Computed values

Compound; Symmetry; Theory; Result
monoclinic Ba4GdO12Pd3; No. 12; r²SCAN; "mean atoms-in-molecules (AIM) basin volume for Ba 23.3 Å3; mean atoms-in-molecules (AIM) basin volume for Gd 13.5 Å3; mean atoms-in-molecules (AIM) basin volume for Pd 10.6 Å3; mean atoms-in-molecules (AIM) basin volume for O 13.3 Å3"
LaScTeO6; P-31c; r²SCAN; "mean atoms-in-molecules (AIM) basin volume for La 19.4 Å3; mean atoms-in-molecules (AIM) basin volume for Sc 8.4 Å3; mean atoms-in-molecules (AIM) basin volume for Te 8.4 Å3; mean atoms-in-molecules (AIM) basin volume for O 15.1 Å3"
monoclinic C3Cr2Ge3Ti4; No. 15; r²SCAN; "mean atoms-in-molecules (AIM) basin volume for Ti 9.1 Å3; mean atoms-in-molecules (AIM) basin volume for Cr 9.8 Å3; mean atoms-in-molecules (AIM) basin volume for Ge 20.0 Å3; mean atoms-in-molecules (AIM) basin volume for C 12.0 Å3"
monoclinic Cs2Mo3O10; No. 15; r²SCAN; "mean atoms-in-molecules (AIM) basin volume for Cs 36.6 Å3; mean atoms-in-molecules (AIM) basin volume for Mo 10.0 Å3; mean atoms-in-molecules (AIM) basin volume for O 18.0 Å3"